* MoW3Si8 (P4/mmm, No. 123): r2SCAN+SOC density of states within about 0.4 eV of the Fermi energy 0.103 states/eV per atom